At the rev-vdW-DF2 level, AuZnBi (Cmcm) shows a calculated bandgap energy of 0.0 eV.

According to DFT-PBEsol, tetragonal GaBN2 (P-4m2) has a calculated bandgap energy of 3.0 eV.